Computed values

TaVSi (Pnma), (001) surface, 15.7 Å film; r2SCAN+SOC (remark: doubtful: it includes the strain energy of another functional's geometry); γ_surf: 3.01 J/m2
NaGeCl3 (#161), neutral V_{Cl} center, 30-atom supercell; hybrid DFT (HSE06); computed largest gap near E_F: 2.253 eV; computed occupied-unoccupied gap: 1.997 eV; net spin magnetisation per cell: 1 Bohr magnetons; largest on-site spin moment: 0.360 Bohr magnetons
ordered ZnAs1.25P0.75 (#1); mBJ (remark: doubtful); hole effective mass m_h* harmonically averaged over directions: 0.694 m_0
FrNa2AsS4 (I-42m), (100) surface, 10.8 Å film; hybrid DFT (HSE06); computed E_g^dir: 3.295 eV